Simulation summary

## conversion of the ring species cyclo[CH2CH2CH2CH2CH2CH2]* to cyclo[CH2CH2CH2CH2CH2CH]* with release of H* onto Ru(0001)
RPBE//rev-vdW-DF2 results
remark: the reactant is unbound in this method, so this means little
activation energy from the adsorbed reactant: 0.97 eV